First-principles data

We ran r2SCAN on Ni_Al at the Σ3 (111)[1-10] STGB in CsCl-type RuAl (substitutional at the most open Al site, one solute per 0.62 nm²) (remark: not checked against measurements) and found that its E_seg vs. substitutional solute in bulk RuAl (E_seg < 0: segregation favored) is -0.22 eV.